We ran WC on CsCoCl3 [R-3m] (remark: not the ground state; doubtful) and found that its average DOS within approximately ±0.4 eV of the Fermi level is 0.583 states/eV per atom and its spin polarisation in the vicinity of the Fermi level is -77.13 %.
We ran LDA on W2SSe3 [Pmn21] (-2.25% biaxial strain parallel to (001)) and found that its theoretical smallest valence-to-conduction band gap at the same k-point is 0.942 eV.
We ran GGA-PBEsol on SrMn2P2 [P-3m1] and found that its average DOS within approximately ±0.2 eV of the Fermi level is 0.684 states/eV per atom, its spin polarisation in the vicinity of the Fermi level is 14.42 % and its largest single-site spin moment (m_max) is 1.814 Bohr magnetons.
When 2H-WS2 [P63/mmc] is calculated with GFN1-xTB (tight binding) (remark: doubtful: it relaxed to a cell whose proportions differ from the given one's by over 8%), the elastic stiffness coefficient c33 is 81.97 GPa, the elastic stiffness coefficient c44 is 12.43 GPa and the Poisson's ratio ν_H in the Hill approximation is 0.256.
We ran r²SCAN on MoFeB [Fmmm] and found that its average DOS within approximately ±0.4 eV of the Fermi level is 0.530 states/eV per atom and its largest single-site spin moment (m_max) is 2.570 Bohr magnetons.
We ran GGA-PBE on Li2PbMgP2O8 [P-3] and found that its elastic stiffness coefficient c33 is 144.5 GPa, its elastic stiffness coefficient c44 is 51.07 GPa, its Poisson's ratio ν_H in the Hill approximation is 0.267, its polycrystalline longitudinal elastic wave velocity v_l is 5.811 km/s, its v_t (polycrystal) is 3.277 km/s and its θ_D from elastic constants is 486.2 K.
We ran r²SCAN on SnSi2O6 [C2] (at 3 GPa) and found that its distance from silicon to the furthest atom in its first coordination sphere is 1.632 Å and its relative volume change is -7.499 %.
When In2GaAlO6 [P-6m2] ((0001) in-plane biaxial strain of -2.25%, no out-of-plane cell relaxation) is calculated with GGA-PBEsol (remark: doubtful), the harmonic mean of the directional hole effective masses is 2.022 m_0.
We ran r2SCAN+D3(BJ) on Pb2CaI6 [P3m1] (+0.75% biaxial strain parallel to (0001)) and found that its theoretical VBM–CBM gap is 2.71 eV.
We ran PBE+D3 on Cs2AgSbI6 [P4/mmm] (uniaxially strained by -2.25% along [110], zero transverse strain) and found that its elastic strain energy is 2.621 meV atom⁻¹ and its σ (uniaxial, tension positive) is -0.863 GPa.
We ran RPBE on Ni3Ag3Sn2 [R3m] (remark: doubtful: it includes the strain energy of another functional's geometry) and found that its ΔE_f is 0.11 eV atom⁻¹.
When Pb3Zn2S4Se [R3m] is calculated with MACE-MPA-0 (machine-learned potential) (remark: without LO-TO splitting), the ω_max(Γ) is 330 cm⁻¹.
When CdZn2SSe2 [P3m1] is calculated with r²SCAN, the mean clamped-ion dielectric constant is 6.103.
We ran Tersoff (force field) on C3Si [P-4m2] (+2% biaxial strain in the (001) plane) and found that its elastic strain energy is 75.99 meV atom⁻¹ and its mean in-plane stress σ_∥ (positive = tensile) is 44.45 GPa.
We ran optB88-vdW on Sr2TiSnO6 [P4/mcc] and found that its cell volume per atom is 12.8 Å3/atom.
We ran GGA-PBEsol on ZrNb5CN5 [P4mm] (uniaxial strain ε = +0.8% along [001]) and found that its cell volume per atom is 10.9 Å3/atom.